Computed values

With r2SCAN, we obtain for ZrPd2Au(100) surface (space group I4/mmm) (thickness t = 4.0 Å) a surface energy of 1.91 J/m2.

With PBEsol, we obtain for Ti4InGeC2(11-20) surface (space group P-6m2) (thickness t = 4.6 Å) a surface energy of 2.46 J/m2.

Calculations on ZrCuSn(11-20) surface (space group P6_3mc) (thickness t = 8.8 Å) with PBEsol yield a surface energy of 1.59 J/m2.

Calculations on the (110) surface of ScRuIn (space group I4mm) (9.5 Å film) with vdW-DF3-opt1 (remark: doubtful: it includes the strain energy of another functional's geometry) yield a surface energy of 1.66 J/m2.

Calculations on Fe2Pd6Au(001) surface (space group Fmmm) (thickness t = 11.7 Å) with r2SCAN yield a surface energy of 1.90 J/m2.

Calculations on Ga2Ge2O7(010) surface (space group P2_1/c) (thickness t = 14.6 Å) with PBEsol yield a surface energy of 0.98 J/m2.

With MACE-MPA-0 (machine-learned potential), we obtain for PdNiIn3(10-10) surface (space group P-3m1) (thickness t = 11.5 Å) a surface energy of 0.96 J/m2.

Calculations on ordered GaP0.5As0.5(010) surface (space group P2_1/m) (thickness t = 5.9 Å) with HSE12 (remark: doubtful: it includes the strain energy of another functional's geometry) yield a surface energy of 0.89 J/m2.